compound	case	theory	remark	result
InGaZnO₄ (amorphous)	O atom (bonded to 1 In and 3 Ga; to 1 In and 2 Ga without the defect; 3.19 Å from the defect) at interstitial H (charge +1; as a hydroxyl; nearest metals Zn at 2.2 Å, Zn at 2.4 Å, In at 2.5 Å, Ga at 2.7 Å and Ga at 2.8 Å)	DFT-r2SCAN	not checked against measurements; a learned potential made the glass; without the cell's charged background, about 0.2 eV higher per unit of positive charge; with the core hole its sign may differ	initial-state O 1s core-level shift (CLS) from the mean O binding energy in the defect-free film 0.10 eV; initial-state O 1s core-level shift (CLS) from the same atom's binding energy in the pristine structure 0.25 eV
SF₄ adsorption complex on Si₀.₅Ge₀.₅(100)-(2x1) at an hydrogen coverage of one atom per dimer atom	non-dissociative adsorption, θ = 0.82 nm⁻²	r²SCAN+rVV10	one random arrangement of the alloy; at best metastable, as a reacted form is lower in r2SCAN+rVV10	Bader charge on the adsorbate (net, positive for electron loss) -0.07 e; adsorption-induced change in vacuum level, ΔE_vac 0.16 eV
reaction Al(CH3CH(CH2)CH3)2(Cp)* → Al(CH3CH(CH2)CH3)2* + (Cp)* on Al-terminated RuAl(100)	-	r²SCAN+rVV10//rev-vdW-DF2	the same calculation in rev-vdW-DF2 missed its lab check; no saddle, and the path may rise further	Ea along the proposed path (from the adsorbed reactant) 0.19 eV; E_max of the proposed path vs. gas-phase reactant -1.60 eV
neutral Mg atom interacting with a neutral Si atom in vacuum	lowest-energy state found, separate α and β spatial orbitals	scalar-relativistic PBE0	unlike r2SCAN's	N↑ − N↓ at 0.15 Å separation 0.00
clean Mo(110)	MoO2Br2 adsorbed on a full inhibitor layer of acetylacetone (enol) (bound by Hacac → C5H7O2* + ½ H2; 3.3 per nm²), less one molecule per cell,, surface cell area 1.54 nm²	r²SCAN+rVV10	-	closest O···Mo contact, O of the molecule to Mo of the surface 2.07 Å; vertical position of the precursor's Mo atom relative to the topmost non-hydrogen atom of the unperturbed layer, positive above -1.4 Å; total Bader charge of the adsorbed molecule -2.26 e
bare (0001) β-Si₃N₄	C atom (bonded to H, N and C, and to N of the surface; one of 2 alike) of intact adsorbed pyridine, at a coverage of 0.67/nm²	r²SCAN ΔSCF on r²SCAN+rVV10 geometries	its lab check passed, but had no case like this; the surface is metastable, as it has a lower form	C 1s core-level binding energy (CLBE, from the surface's pre-adsorption vacuum level, aligned to one measured peak) 291.71 eV
amorphous indium gallium zinc oxide with an atomic ratio of In:Ga:Zn = 2:3:1	O atom (bonded to 3 In and 1 Ga at 1.93 to 2.41 Å), pristine, quenched model 2	HSE06 on r²SCAN geometries	such values missed their lab check; a learned potential made the glass	¹⁷O quadrupolar coupling constant C_Q 1.43 MHz
clean Cu(111)	reaction phenol → OPh* + H* (by O-H scission), surface cell area 0.88 nm²	rev-vdW-DF2//r²SCAN+rVV10	r2SCAN+rVV10 missed its lab check on barriers	activation barrier relative to the adsorbed state 0.88 eV; apparent activation energy relative to the separated reactants 0.23 eV
hafnium-doped β-Ga₂O₃ (C2/m) at a doping level of 6.3×10²⁰ cm⁻³ (1.67% of the gallium sites)	ordered neutral dopants, site CN = 6 (O neighbors), undoped-host lattice (r2SCAN), w/o SOC	LAK on r²SCAN geometries	not checked against measurements	VBM energy of the doped crystal relative to the pristine VBM, after alignment at the host cores -0.028 eV; Bloch spectral weight of the VB edge 98 %; fraction of the valence band edge state on hafnium 0.0 %; host-core-aligned shift of the conduction band minimum (CBM) with doping 0.020 eV; Bloch character retained by the conduction band edge 99 %; hafnium character of the conduction band edge 0.4 %
amorphous indium zinc oxide (1:1 In:Zn) with one O replaced by Cl	on a fourfold-coordinated O site with In neighbors at 2.10, 2.14, 2.17 and 2.18 Å in the defect-free host	HISS	a learned potential made the glass; not checked against measurements; one site in one model	ΔE_rxn of O vacancy filling (½Cl₂ reference, charge 0 → +1, EF = EC, negative when favored) -1.81 eV; ΔE_rxn of O vacancy filling (½Cl₂ reference, charge +2 → +1, EF = EC, negative when favored) -1.54 eV
amorphous In-Ga oxide (In:Ga = 2:1)	O atom (bonded to 2 In and 2 Ga; 3.19 Å from the defect) at interstitial H (charge -1; as a hydroxyl; nearest metals In at 2.4 Å, In at 2.6 Å, In at 2.7 Å, In at 2.8 Å and Ga at 3.1 Å)	DFT-r2SCAN	such values missed their lab check; a learned potential made the glass; metals trap two of the electrons, and in HSE06 such forms are almost never as stable as charge +1	¹⁷O quadrupolar coupling constant C_Q 2.22 MHz; asymmetry ηQ of the quadrupole coupling tensor 0.86
the gas-phase dissociative electron attachment e⁻ + PbCl4 → PbCl3⁻ + Cl	-	r²SCAN-D4//ωB97X-D3(BJ)	not checked against measurements	thermochemical reaction threshold ΔE(0 K) -2.21 eV
amorphous In-Ga-Zn oxide (In:Ga:Zn = 4:1:1)	O atom (bonded to 4 In at 2.06 to 2.47 Å), defect-free, quenched sample 1	HSE06 on r²SCAN geometries	such values missed their lab check; a learned potential made the glass	¹⁷O quadrupolar coupling constant C_Q 3.79 MHz
clean Ru(0001)	N atom (bonded to N, and to 3 Ru of the surface) of intact adsorbed N2O, at a coverage of 0.99/nm²	RPBE ΔSCF on r²SCAN+rVV10 geometries	at best metastable, as a reacted form is lower	binding energy Eb of the nitrogen 1s level with respect to the Fermi energy after calibration to one experimental line 398.21 eV
bare NiSi(010), in the setting Pnma, whose b is the shortest axis	surface Ni atom (bonded to 4 Si, and to As of the adsorbate; 0.2 Å above the adsorbate-free surface's top heavy atom) beside intact adsorbed AsH3, coverage 0.89 per nm²	PBEsol ΔSCF on r²SCAN+rVV10 geometries	its lab check passed, but had no case like this; the thin slab distorts; the surface is metastable, as it has a lower form; at best metastable, as a reacted form is lower	binding energy offset of the nickel 2p3/2 photoemission peak from the substrate's own peak -0.53 eV
wurtzite AlN with In on 4.17% of the cation sites and Gd on 4.17% of the cation sites	stress-free, one quasi-random Al44In2Gd2N48 cell	r²SCAN+rVV10	-	static dielectric constant in the c-plane, strain-clamped 8.32; static dielectric constant along c at fixed strain 9.83
neutral Cu atom interacting with a neutral Sr atom in vacuum	lowest-energy state found, separate α and β spatial orbitals	scalar-relativistic r²SCAN	-	S² expectation value at an internuclear distance of 0.6 Å 3.76; S² expectation value at an internuclear distance of 0.7 Å 0.79; S² expectation value at an internuclear distance of 0.8 Å 0.78; S² expectation value at an internuclear distance of 0.9 Å 0.77; S² expectation value at an internuclear distance of 1 Å 0.77; S² expectation value at an internuclear distance of 1.1 Å 0.77
tetragonal SnO₂ (P42/mnm) with 4.17% of the Sn atoms replaced by Hf (1.1×10²¹ cm⁻³)	periodically doped with neutral impurities, r2SCAN cell parameters from before doping, excluding SOC	LAK on r²SCAN geometries	not checked against measurements	CB group velocity divided by that of the pristine host, corrected for supercell folding and taken at the level one electron per impurity atom would reach 0.96; spectral weight of the unfolded conduction band at the level corresponding to one electron per dopant 97 %; Hf contribution to the conduction band at the energy reached by filling it with one electron per dopant 0.5 %; pre-doping CB weight on the replaced atom at EF for 1 e⁻ per dopant 2.3 %
bare Cu(111) vs. a-HfO₂ (6.7 OH/nm²)	initial uptake of MoO2Cl2 after the inhibitor butylphosphonic acid (100 Pa; a full layer wherever it stays), precursor partial pressure 10 Pa	transition-state theory on optB88-vdW//r²SCAN+rVV10 (no better than guessing on published processes)	r2SCAN+rVV10 missed its lab check on sticking probabilities; first steps on ideal surfaces, not a film's selectivity; one patch of a glass that a learned potential made; the limits are for a further step that takes 1 s or no time; this approach missed its lab check on selectivity; uptake on Cu(111) is rough; uptake on HfO2 is rough	log10 uptake-rate ratio, Cu(111) over HfO₂, at 400 °C (lower bound) -10.1; log10 uptake-rate ratio, Cu(111) over HfO₂, at 550 °C (lower bound) -10.5; upper bound for the uptake rate on Cu(111) relative to that on HfO₂, as log10, at 400 °C -8.4; upper bound for the uptake rate on Cu(111) relative to that on HfO₂, as log10, at 550 °C -6.7
amorphous indium gallium zinc oxide with an atomic ratio of In:Ga:Zn = 2:1:1	In atom (with a share of the trapped electrons; neighbours O at 2.21, 2.23, 2.28 and 2.49 Å; nearest metal Zn at 2.86 Å; 4.08 Å from the defect) at interstitial H (charge -1; as a hydroxyl; nearest metals Ga at 2.3 Å, Ga at 2.4 Å, Zn at 2.6 Å, Zn at 2.6 Å and Zn at 2.6 Å)	DFT-r2SCAN	a learned potential made the glass; it may ionize in a larger cell; metals trap two of the electrons, and in HSE06 such forms are almost never as stable as charge +1	defect-induced increase in the s-electron population of the atom's sphere 0.21
a-SiC:H (42 at.% H, Si₄₀C₄₄H₆₀)	reaction Si-CH3 + HF → Si-F + CH4 of one molecule with one Si-CH3 bond, at one 1.88 Å bond picked for a low transition state, with the attacked Si bonded to 2 C and 2 Si, and the leaving C to 3 H and 1 Si at angles of 108°, 109° and 114° to the bond	r²SCAN+rVV10	this method missed its lab check on reaction energies; the glass is a bond-switching model	ΔrG at 25 °C and gas partial pressures of 1 bar each, with the by-product released as a gas -1.69 eV; ΔrG at 400 °C and gas partial pressures of 1 bar each, with the by-product released as a gas -1.69 eV; ΔrG at 900 °C and gas partial pressures of 1 bar each, with the by-product released as a gas -1.66 eV
polar Pca2₁ Hf₀.₅Zr₀.₅O₂ containing Gd on 12.5% of cation sites together with compensating O-site vacancies on 3.12% of O sites	zero stress, one Hf₁₄Zr₁₄Gd₄O₆₂ special quasirandom structure (SQS)	DFT-HSE06	not checked against measurements	direction-averaged optical permittivity 4.43
otherwise clean Si(001)-(2×1) surface	reaction BCl* → B* + Cl* (decomposition of an adsorbed fragment; the group's Cl moves to a surface Si atom that is two bonds from its site) bridging the two atoms of one dimer (Si and Si), 2.36 nm² supercell	r²SCAN+rVV10	not checked against measurements	reaction energy ΔE 0.55 eV
amorphous indium gallium zinc oxide with an atomic ratio of In:Ga:Zn = 5:1:6	Zn atom (bonded to 3 O; 3.27 Å from the defect) at an O vacancy holding one H (charge +1; as H on metal; the missing O was bonded to 1 In, 1 Ga and 1 Zn; nearest metals Ga at 1.8 Å, Zn at 2.0 Å, In at 2.5 Å, Zn at 3.3 Å and In at 3.8 Å)	DFT-r2SCAN	not checked against measurements; a learned potential made the glass; without the cell's charged background, about 0.2 eV higher per unit of positive charge; with the core hole its sign may differ	initial-state Zn 1s core-level shift (CLS) from the mean Zn binding energy in the defect-free film 0.48 eV; initial-state Zn 1s core-level shift (CLS) from the same atom's binding energy in the pristine structure -0.13 eV